HSE predicts that In₃GaSbAs₃ (Amm2) ((100) biaxial strain, ε = +2.4%) has a volume per atom of 29.6 A^3/atom.